When PdMoS4 (#14) is calculated with PBEsol (remark: without LO-TO splitting), the highest zone-center phonon frequency is 417 cm⁻¹.
We ran HISS on Li7Al (P-1) (on the lattice of Ag7Al) and found that its density of states within about 0.2 eV of the Fermi level is 0.282 states/eV per atom.
We ran vdW-DF-cx on Pd2ZrSi3 (#139) (cell parameters taken from ZrNi2Si3) and found that its calculated band gap is 0.00 eV.
We ran SevenNet-0 (machine-learned potential) on Ca2CrRh3 (R-3m) and found that its volume is 18.1 Å³ per atom.
When C16H28CuN2O2 (C2/c) is calculated with r2SCAN+D4, the largest spin moment on one atom is 0.614 μB.
We ran HSE06 on InAl4P2Sb3 (#44) (uniaxial strain ε = -0.75% along [001]) and found that its lattice constant a is 4.208 Å, its lattice constant b is 21.17 Å, its lattice constant c is 5.926 Å, its density is 4.090 g/cm³, its mean distance to the nearest neighbour is 2.487 Å and its shortest distance from Al to its first shell of neighbours is 2.371 Å.
We ran r²SCAN on Ga2Mn7O6 (#12) and found that its density of states within about 0.4 eV of the Fermi level is 0.361 states/eV per atom, its spin polarisation near the Fermi level is 38.84 % and its largest spin moment on one atom is 3.950 μB.
When Cd3Se2Te (#10) is calculated with BEEF-vdW, the density of states within about 0.4 eV of the Fermi level is 0.313 states/eV per atom.